Relaxed structures from a DFT study of O2 adsorbed on GaN(0001), with H on three in four of the top Ga atoms

They can include metastable forms and reference structures, such as a clean host or a free molecule. Learned potentials proposed many of the starting structures, and made any amorphous part.

A slab (Ga48H18N48O2), relaxed in r2SCAN+rVV10 with the first 57 atoms held:
116
Lattice="11.0056 0 0 -5.5028 9.5311 0 0 0 28" pbc="T T F"
H 1.828 0.011 5
H -0.904 1.589 5
H 1.828 3.166 5
H 7.331 3.188 5
H 4.598 4.766 5
H 7.331 6.343 5
H 1.828 6.365 5
H -0.904 7.943 5
H 1.828 9.52 5
N 7.339 0.003 6.02
N 4.586 1.589 5.953
N 10.085 1.589 6.02
N 1.836 3.18 6.02
N 7.339 3.174 6.02
N -0.917 4.766 5.953
N 4.582 4.766 6.02
N -3.667 6.357 6.02
N 1.836 6.351 6.02
N -0.921 7.943 6.02
N 4.586 7.943 5.953
N -3.667 9.528 6.02
Ga 3.708 0.068 6.603
Ga 0.917 1.589 6.64
Ga 6.341 1.589 6.603
Ga 3.708 3.109 6.603
Ga -1.795 3.245 6.603
Ga 0.839 4.766 6.603
Ga 6.42 4.766 6.64
Ga -1.795 6.286 6.603
Ga 3.708 6.422 6.603
Ga 0.917 7.943 6.64
Ga 6.341 7.943 6.603
Ga 3.708 9.463 6.603
N 3.668 0 8.559
N 9.171 0 8.559
N 0.917 1.589 8.559
N 6.42 1.589 8.559
N -1.834 3.177 8.559
N 3.668 3.177 8.559
N 0.917 4.766 8.559
N 6.42 4.766 8.559
N -1.834 6.354 8.559
N 3.668 6.354 8.559
N -4.586 7.943 8.559
N 0.917 7.943 8.559
Ga 1.834 0 9.197
Ga 7.337 0 9.197
Ga -0.917 1.589 9.197
Ga 4.586 1.589 9.197
Ga 1.834 3.177 9.197
Ga 7.337 3.177 9.197
Ga -0.917 4.766 9.197
Ga 4.586 4.766 9.197
Ga -3.668 6.354 9.197
Ga 1.834 6.354 9.197
Ga -0.917 7.943 9.197
Ga 4.586 7.943 9.197
N 1.835 0.009 11.141
N -0.914 1.602 11.145
N 1.826 3.173 11.136
N 7.351 3.184 11.142
N -0.908 4.757 11.133
N 4.591 4.759 11.13
N 7.314 6.346 11.117
N 1.831 6.354 11.132
N -0.906 7.942 11.137
N 1.831 9.526 11.137
N 4.587 1.587 11.174
N 4.581 7.95 11.162
Ga -1.853 6.337 11.719
Ga 9.159 0.037 11.781
Ga 0.913 1.595 11.834
Ga 6.457 1.596 11.78
Ga -1.825 3.188 11.837
Ga 3.645 3.202 11.78
Ga 0.923 4.765 11.811
Ga 6.418 4.757 11.819
Ga 3.656 6.327 11.768
Ga -4.564 7.944 11.767
Ga 0.935 7.934 11.81
Ga -1.846 9.509 11.77
N -1.897 6.357 13.616
N 9.145 0.031 13.746
N 0.92 1.584 13.748
N 6.454 1.591 13.738
N 3.655 3.191 13.739
N 0.937 4.773 13.737
N 6.415 4.76 13.733
N 3.668 6.33 13.717
N -4.578 7.956 13.727
N -1.817 3.21 13.789
N 0.924 7.926 13.751
N -1.832 9.499 13.789
Ga 4.601 1.601 14.023
Ga 4.568 7.949 14.004
Ga -0.912 7.856 14.226
Ga -0.91 4.847 14.32
Ga 7.315 6.337 14.416
Ga 1.798 0.021 14.501
Ga -0.9 1.615 14.507
Ga 1.809 3.176 14.494
Ga 7.348 3.208 14.506
Ga 4.609 4.765 14.489
Ga 1.846 6.335 14.512
Ga 1.817 9.518 14.504
H 1.843 3.171 16.042
H 4.586 4.777 16.036
H -3.597 6.426 15.979
H 1.983 6.416 16.045
H 10.095 1.555 16.055
H 7.293 3.174 16.052
O -0.774 5.56 16.102
O -1.012 7.013 16.135
H -3.637 9.464 16.05
H 1.778 9.529 16.051
H -1.953 7.021 16.417

A slab (Ga48H18N48O2, net moment 2 μB), relaxed in r2SCAN+rVV10 with the first 57 atoms held:
116
Lattice="11.0056 0 0 -5.5028 9.5311 0 0 0 28" pbc="T T F"
H 1.828 0.011 5
H -0.904 1.589 5
H 1.828 3.166 5
H 7.331 3.188 5
H 4.598 4.766 5
H 7.331 6.343 5
H 1.828 6.365 5
H -0.904 7.943 5
H 1.828 9.52 5
N 7.339 0.003 6.02
N 4.586 1.589 5.953
N 10.085 1.589 6.02
N 1.836 3.18 6.02
N 7.339 3.174 6.02
N -0.917 4.766 5.953
N 4.582 4.766 6.02
N -3.667 6.357 6.02
N 1.836 6.351 6.02
N -0.921 7.943 6.02
N 4.586 7.943 5.953
N -3.667 9.528 6.02
Ga 3.708 0.068 6.603
Ga 0.917 1.589 6.64
Ga 6.341 1.589 6.603
Ga 3.708 3.109 6.603
Ga -1.795 3.245 6.603
Ga 0.839 4.766 6.603
Ga 6.42 4.766 6.64
Ga -1.795 6.286 6.603
Ga 3.708 6.422 6.603
Ga 0.917 7.943 6.64
Ga 6.341 7.943 6.603
Ga 3.708 9.463 6.603
N 3.668 0 8.559
N 9.171 0 8.559
N 0.917 1.589 8.559
N 6.42 1.589 8.559
N -1.834 3.177 8.559
N 3.668 3.177 8.559
N 0.917 4.766 8.559
N 6.42 4.766 8.559
N -1.834 6.354 8.559
N 3.668 6.354 8.559
N -4.586 7.943 8.559
N 0.917 7.943 8.559
Ga 1.834 0 9.197
Ga 7.337 0 9.197
Ga -0.917 1.589 9.197
Ga 4.586 1.589 9.197
Ga 1.834 3.177 9.197
Ga 7.337 3.177 9.197
Ga -0.917 4.766 9.197
Ga 4.586 4.766 9.197
Ga -3.668 6.354 9.197
Ga 1.834 6.354 9.197
Ga -0.917 7.943 9.197
Ga 4.586 7.943 9.197
N 1.831 0.006 11.133
N -0.911 1.591 11.134
N 1.83 3.173 11.134
N 7.336 3.184 11.134
N 4.593 4.766 11.133
N 7.335 6.348 11.133
N 1.829 6.359 11.134
N -0.91 7.941 11.133
N 1.83 9.525 11.133
N 4.586 1.589 11.164
N -0.917 4.766 11.157
N 4.585 7.943 11.164
Ga 9.158 0.025 11.775
Ga 0.917 1.589 11.823
Ga 6.449 1.59 11.776
Ga 3.654 3.202 11.775
Ga 9.162 3.161 11.783
Ga 0.936 4.766 11.783
Ga 6.421 4.766 11.826
Ga 3.653 6.33 11.776
Ga -1.844 6.372 11.783
Ga -4.557 7.941 11.775
Ga 0.917 7.942 11.826
Ga -1.847 9.506 11.775
N 9.158 0.02 13.735
N 0.918 1.588 13.734
N 6.445 1.588 13.736
N 3.658 3.199 13.735
N 9.162 3.159 13.736
N 0.938 4.765 13.736
N 6.421 4.765 13.736
N 3.657 6.332 13.736
N -1.846 6.374 13.732
N -4.561 7.944 13.735
N 0.917 7.942 13.736
N -1.847 9.511 13.735
Ga 4.586 1.588 14.009
Ga 4.586 7.942 14.009
Ga -0.919 4.769 14.084
Ga 1.822 0.022 14.491
Ga -0.895 1.59 14.48
Ga 1.822 3.159 14.48
Ga 7.328 3.197 14.488
Ga 4.612 4.766 14.492
Ga 7.329 6.335 14.486
Ga 1.821 6.372 14.488
Ga -0.896 7.94 14.486
Ga 1.821 9.508 14.492
H 7.342 0.005 16.039
H -0.919 1.591 16.031
H 1.833 3.181 16.031
H 7.345 3.171 16.037
H 4.579 4.764 16.039
H 1.836 6.344 16.037
H -3.664 6.36 16.035
H -0.925 7.942 16.035
H -3.667 9.529 16.038
O -0.999 4.909 16.393
O -0.53 4.092 17.154

A slab (Ga48H18N48O2, net moment 2 μB), relaxed in r2SCAN+rVV10 with the first 57 atoms held:
116
Lattice="11.0056 0 0 -5.5028 9.5311 0 0 0 28" pbc="T T F"
H 1.828 0.011 5
H -0.904 1.589 5
H 1.828 3.166 5
H 7.331 3.188 5
H 4.598 4.766 5
H 7.331 6.343 5
H 1.828 6.365 5
H -0.904 7.943 5
H 1.828 9.52 5
N 7.339 0.003 6.02
N 4.586 1.589 5.953
N 10.085 1.589 6.02
N 1.836 3.18 6.02
N 7.339 3.174 6.02
N -0.917 4.766 5.953
N 4.582 4.766 6.02
N -3.667 6.357 6.02
N 1.836 6.351 6.02
N -0.921 7.943 6.02
N 4.586 7.943 5.953
N -3.667 9.528 6.02
Ga 3.708 0.068 6.603
Ga 0.917 1.589 6.64
Ga 6.341 1.589 6.603
Ga 3.708 3.109 6.603
Ga -1.795 3.245 6.603
Ga 0.839 4.766 6.603
Ga 6.42 4.766 6.64
Ga -1.795 6.286 6.603
Ga 3.708 6.422 6.603
Ga 0.917 7.943 6.64
Ga 6.341 7.943 6.603
Ga 3.708 9.463 6.603
N 3.668 0 8.559
N 9.171 0 8.559
N 0.917 1.589 8.559
N 6.42 1.589 8.559
N -1.834 3.177 8.559
N 3.668 3.177 8.559
N 0.917 4.766 8.559
N 6.42 4.766 8.559
N -1.834 6.354 8.559
N 3.668 6.354 8.559
N -4.586 7.943 8.559
N 0.917 7.943 8.559
Ga 1.834 0 9.197
Ga 7.337 0 9.197
Ga -0.917 1.589 9.197
Ga 4.586 1.589 9.197
Ga 1.834 3.177 9.197
Ga 7.337 3.177 9.197
Ga -0.917 4.766 9.197
Ga 4.586 4.766 9.197
Ga -3.668 6.354 9.197
Ga 1.834 6.354 9.197
Ga -0.917 7.943 9.197
Ga 4.586 7.943 9.197
N 1.831 0.006 11.133
N -0.91 1.59 11.133
N 1.829 3.173 11.134
N 7.335 3.184 11.133
N 4.593 4.766 11.133
N 7.336 6.348 11.134
N 1.83 6.359 11.134
N -0.911 7.941 11.134
N 1.831 9.526 11.133
N 4.586 1.589 11.164
N -0.917 4.766 11.157
N 4.586 7.943 11.164
Ga 9.158 0.026 11.775
Ga 0.917 1.59 11.826
Ga 6.448 1.59 11.776
Ga 3.653 3.202 11.776
Ga 9.161 3.16 11.783
Ga 0.936 4.766 11.783
Ga 6.421 4.766 11.826
Ga 3.654 6.33 11.775
Ga -1.843 6.37 11.783
Ga -4.557 7.942 11.776
Ga 0.917 7.943 11.823
Ga -1.848 9.507 11.775
N 9.158 0.021 13.735
N 0.917 1.59 13.736
N 6.444 1.588 13.735
N 3.657 3.199 13.736
N 9.16 3.158 13.732
N 0.938 4.767 13.736
N 6.421 4.766 13.736
N 3.658 6.333 13.735
N -1.844 6.372 13.736
N -4.561 7.944 13.736
N 0.918 7.944 13.734
N -1.848 9.511 13.735
Ga 4.586 1.59 14.009
Ga 4.586 7.943 14.009
Ga -0.919 4.763 14.084
Ga 1.821 0.023 14.492
Ga -0.896 1.591 14.486
Ga 1.821 3.159 14.488
Ga 7.329 3.197 14.486
Ga 4.612 4.766 14.492
Ga 7.328 6.334 14.488
Ga 1.822 6.373 14.48
Ga -0.895 7.942 14.48
Ga 1.822 9.51 14.491
H 7.339 0.003 16.038
H 10.081 1.589 16.035
H 1.836 3.187 16.037
H 7.341 3.171 16.035
H 4.579 4.768 16.039
H -3.661 6.361 16.037
H 1.833 6.351 16.031
H -0.92 7.94 16.031
H -3.663 9.526 16.039
O -1.001 4.625 16.394
O -0.536 5.444 17.155

A slab (Ga48H18N48O2, net moment 2 μB), relaxed in r2SCAN+rVV10 with the first 57 atoms held:
116
Lattice="11.0056 0 0 -5.5028 9.5311 0 0 0 28" pbc="T T F"
H 1.828 0.011 5
H -0.904 1.589 5
H 1.828 3.166 5
H 7.331 3.188 5
H 4.598 4.766 5
H 7.331 6.343 5
H 1.828 6.365 5
H -0.904 7.943 5
H 1.828 9.52 5
N 7.339 0.003 6.02
N 4.586 1.589 5.953
N 10.085 1.589 6.02
N 1.836 3.18 6.02
N 7.339 3.174 6.02
N -0.917 4.766 5.953
N 4.582 4.766 6.02
N -3.667 6.357 6.02
N 1.836 6.351 6.02
N -0.921 7.943 6.02
N 4.586 7.943 5.953
N -3.667 9.528 6.02
Ga 3.708 0.068 6.603
Ga 0.917 1.589 6.64
Ga 6.341 1.589 6.603
Ga 3.708 3.109 6.603
Ga -1.795 3.245 6.603
Ga 0.839 4.766 6.603
Ga 6.42 4.766 6.64
Ga -1.795 6.286 6.603
Ga 3.708 6.422 6.603
Ga 0.917 7.943 6.64
Ga 6.341 7.943 6.603
Ga 3.708 9.463 6.603
N 3.668 0 8.559
N 9.171 0 8.559
N 0.917 1.589 8.559
N 6.42 1.589 8.559
N -1.834 3.177 8.559
N 3.668 3.177 8.559
N 0.917 4.766 8.559
N 6.42 4.766 8.559
N -1.834 6.354 8.559
N 3.668 6.354 8.559
N -4.586 7.943 8.559
N 0.917 7.943 8.559
Ga 1.834 0 9.197
Ga 7.337 0 9.197
Ga -0.917 1.589 9.197
Ga 4.586 1.589 9.197
Ga 1.834 3.177 9.197
Ga 7.337 3.177 9.197
Ga -0.917 4.766 9.197
Ga 4.586 4.766 9.197
Ga -3.668 6.354 9.197
Ga 1.834 6.354 9.197
Ga -0.917 7.943 9.197
Ga 4.586 7.943 9.197
N 1.831 0.006 11.133
N -0.911 1.591 11.134
N 1.83 3.172 11.133
N 7.335 3.183 11.134
N 4.592 4.766 11.133
N 7.336 6.348 11.134
N 1.83 6.359 11.133
N -0.911 7.941 11.134
N 1.831 9.525 11.133
N 4.586 1.588 11.164
N -0.917 4.766 11.157
N 4.586 7.943 11.164
Ga 9.158 0.026 11.776
Ga 0.917 1.59 11.826
Ga 6.448 1.589 11.775
Ga 3.653 3.201 11.775
Ga 9.162 3.161 11.783
Ga 0.938 4.766 11.783
Ga 6.42 4.766 11.823
Ga 3.653 6.33 11.775
Ga -1.844 6.37 11.783
Ga -4.557 7.942 11.775
Ga 0.917 7.942 11.826
Ga -1.848 9.506 11.776
N 9.158 0.021 13.736
N 0.916 1.589 13.736
N 6.444 1.587 13.735
N 3.657 3.199 13.735
N 9.161 3.16 13.736
N 0.94 4.766 13.732
N 6.419 4.766 13.734
N 3.657 6.333 13.735
N -1.845 6.372 13.736
N -4.562 7.944 13.735
N 0.917 7.942 13.736
N -1.847 9.51 13.736
Ga 4.585 1.589 14.009
Ga 4.585 7.943 14.009
Ga -0.914 4.766 14.084
Ga 1.821 0.023 14.492
Ga -0.895 1.591 14.488
Ga 1.822 3.16 14.486
Ga 7.327 3.197 14.48
Ga 4.611 4.766 14.491
Ga 7.327 6.335 14.48
Ga 1.821 6.371 14.486
Ga -0.895 7.94 14.488
Ga 1.821 9.508 14.492
H 7.339 0.007 16.039
H 10.079 1.591 16.037
H 1.838 3.184 16.035
H 7.341 3.176 16.031
H 4.583 4.766 16.038
H 1.838 6.347 16.035
H -3.666 6.356 16.031
H -0.926 7.94 16.037
H -3.667 9.524 16.039
O -0.751 4.765 16.394
O -1.692 4.767 17.155

A slab (Ga48H18N48O2), relaxed in r2SCAN+rVV10 with the first 57 atoms held:
116
Lattice="11.0056 0 0 -5.5028 9.5311 0 0 0 28" pbc="T T F"
H 1.828 0.011 5
H -0.904 1.589 5
H 1.828 3.166 5
H 7.331 3.188 5
H 4.598 4.766 5
H 7.331 6.343 5
H 1.828 6.365 5
H -0.904 7.943 5
H 1.828 9.52 5
N 7.339 0.003 6.02
N 4.586 1.589 5.953
N 10.085 1.589 6.02
N 1.836 3.18 6.02
N 7.339 3.174 6.02
N -0.917 4.766 5.953
N 4.582 4.766 6.02
N -3.667 6.357 6.02
N 1.836 6.351 6.02
N -0.921 7.943 6.02
N 4.586 7.943 5.953
N -3.667 9.528 6.02
Ga 3.708 0.068 6.603
Ga 0.917 1.589 6.64
Ga 6.341 1.589 6.603
Ga 3.708 3.109 6.603
Ga -1.795 3.245 6.603
Ga 0.839 4.766 6.603
Ga 6.42 4.766 6.64
Ga -1.795 6.286 6.603
Ga 3.708 6.422 6.603
Ga 0.917 7.943 6.64
Ga 6.341 7.943 6.603
Ga 3.708 9.463 6.603
N 3.668 0 8.559
N 9.171 0 8.559
N 0.917 1.589 8.559
N 6.42 1.589 8.559
N -1.834 3.177 8.559
N 3.668 3.177 8.559
N 0.917 4.766 8.559
N 6.42 4.766 8.559
N -1.834 6.354 8.559
N 3.668 6.354 8.559
N -4.586 7.943 8.559
N 0.917 7.943 8.559
Ga 1.834 0 9.197
Ga 7.337 0 9.197
Ga -0.917 1.589 9.197
Ga 4.586 1.589 9.197
Ga 1.834 3.177 9.197
Ga 7.337 3.177 9.197
Ga -0.917 4.766 9.197
Ga 4.586 4.766 9.197
Ga -3.668 6.354 9.197
Ga 1.834 6.354 9.197
Ga -0.917 7.943 9.197
Ga 4.586 7.943 9.197
N 1.835 0.009 11.135
N -0.91 1.583 11.141
N 4.574 1.585 11.133
N 1.844 3.167 11.145
N 7.341 3.201 11.118
N 4.585 4.75 11.142
N 1.831 6.36 11.137
N 7.329 6.353 11.13
N -0.916 7.946 11.132
N 1.828 9.522 11.137
N -0.909 4.766 11.162
N 4.584 7.942 11.174
Ga 6.414 1.614 11.72
Ga 9.157 0.021 11.77
Ga 0.925 1.589 11.833
Ga 3.673 3.164 11.836
Ga 9.161 3.157 11.767
Ga 0.955 4.758 11.781
Ga 6.414 4.772 11.82
Ga 3.656 6.319 11.779
Ga -1.851 6.379 11.769
Ga 0.901 7.932 11.81
Ga -4.552 7.951 11.78
Ga -1.838 9.526 11.811
N 6.454 1.642 13.617
N 0.912 1.588 13.748
N -1.826 3.163 13.727
N 0.957 4.773 13.746
N 6.418 4.773 13.734
N 3.654 6.323 13.738
N -1.855 6.366 13.717
N -4.567 7.947 13.739
N -1.838 9.51 13.736
N 9.142 0.014 13.789
N 3.688 3.146 13.789
N 0.899 7.945 13.751
Ga -0.903 4.777 14.004
Ga 4.588 7.923 14.022
Ga 7.259 0.039 14.226
Ga 4.652 1.542 14.319
Ga 7.334 3.205 14.417
Ga 1.846 0.023 14.494
Ga -0.881 1.609 14.501
Ga 1.848 3.149 14.507
Ga 4.606 4.74 14.505
Ga 7.325 6.334 14.489
Ga 1.832 6.375 14.504
Ga -0.94 7.942 14.512
H 7.368 3.081 15.981
H -3.659 6.351 16.035
H -0.938 7.782 16.045
H -3.678 9.527 16.042
O 6.576 0.541 16.136
O 5.199 1.064 16.102
H 10.017 1.593 16.05
H 1.802 3.188 16.055
H 4.602 4.805 16.052
H 1.86 6.404 16.051
H 7.053 1.349 16.422

A slab (Ga48H18N48O2, net moment 2 μB), relaxed in r2SCAN+rVV10 with the first 57 atoms held:
116
Lattice="11.0056 0 0 -5.5028 9.5311 0 0 0 28" pbc="T T F"
H 1.828 0.011 5
H -0.904 1.589 5
H 1.828 3.166 5
H 7.331 3.188 5
H 4.598 4.766 5
H 7.331 6.343 5
H 1.828 6.365 5
H -0.904 7.943 5
H 1.828 9.52 5
N 7.339 0.003 6.02
N 4.586 1.589 5.953
N 10.085 1.589 6.02
N 1.836 3.18 6.02
N 7.339 3.174 6.02
N -0.917 4.766 5.953
N 4.582 4.766 6.02
N -3.667 6.357 6.02
N 1.836 6.351 6.02
N -0.921 7.943 6.02
N 4.586 7.943 5.953
N -3.667 9.528 6.02
Ga 3.708 0.068 6.603
Ga 0.917 1.589 6.64
Ga 6.341 1.589 6.603
Ga 3.708 3.109 6.603
Ga -1.795 3.245 6.603
Ga 0.839 4.766 6.603
Ga 6.42 4.766 6.64
Ga -1.795 6.286 6.603
Ga 3.708 6.422 6.603
Ga 0.917 7.943 6.64
Ga 6.341 7.943 6.603
Ga 3.708 9.463 6.603
N 3.668 0 8.559
N 9.171 0 8.559
N 0.917 1.589 8.559
N 6.42 1.589 8.559
N -1.834 3.177 8.559
N 3.668 3.177 8.559
N 0.917 4.766 8.559
N 6.42 4.766 8.559
N -1.834 6.354 8.559
N 3.668 6.354 8.559
N -4.586 7.943 8.559
N 0.917 7.943 8.559
Ga 1.834 0 9.197
Ga 7.337 0 9.197
Ga -0.917 1.589 9.197
Ga 4.586 1.589 9.197
Ga 1.834 3.177 9.197
Ga 7.337 3.177 9.197
Ga -0.917 4.766 9.197
Ga 4.586 4.766 9.197
Ga -3.668 6.354 9.197
Ga 1.834 6.354 9.197
Ga -0.917 7.943 9.197
Ga 4.586 7.943 9.197
N 1.833 0.006 11.134
N -0.91 1.589 11.133
N 1.832 3.171 11.133
N 7.332 3.182 11.134
N 4.592 4.764 11.133
N 7.333 6.348 11.133
N 1.831 6.36 11.133
N -0.911 7.944 11.134
N 1.83 9.527 11.134
N 4.586 1.589 11.157
N -0.917 4.766 11.164
N 4.586 7.943 11.164
Ga 9.157 0.024 11.775
Ga 0.918 1.589 11.826
Ga 6.439 1.589 11.783
Ga 3.658 3.195 11.783
Ga 9.156 3.153 11.776
Ga 0.946 4.764 11.775
Ga 6.419 4.765 11.826
Ga 3.655 6.329 11.775
Ga -1.848 6.379 11.775
Ga -4.557 7.944 11.776
Ga 0.917 7.943 11.823
Ga -1.843 9.515 11.783
N 9.161 0.022 13.735
N 0.918 1.588 13.736
N 6.44 1.588 13.736
N 3.657 3.197 13.732
N 9.16 3.155 13.736
N 0.941 4.767 13.735
N 6.42 4.765 13.737
N 3.656 6.334 13.735
N -1.848 6.374 13.735
N -4.561 7.942 13.736
N 0.918 7.942 13.734
N -1.844 9.513 13.736
Ga -0.917 4.765 14.009
Ga 4.586 7.942 14.009
Ga 4.584 1.592 14.083
Ga 1.825 0.021 14.488
Ga -0.891 1.589 14.492
Ga 1.826 3.158 14.486
Ga 7.324 3.195 14.488
Ga 4.607 4.763 14.486
Ga 7.323 6.331 14.492
Ga 1.822 6.376 14.491
Ga -0.895 7.944 14.48
Ga 1.823 9.513 14.481
H 7.336 0.003 16.032
H 10.082 1.587 16.039
H 1.839 3.184 16.035
H 7.339 3.168 16.037
H 4.578 4.764 16.035
H -3.664 6.36 16.04
H 1.836 6.351 16.038
H -0.919 7.946 16.031
H -3.659 9.526 16.037
O 4.499 1.734 16.392
O 4.954 0.908 17.151
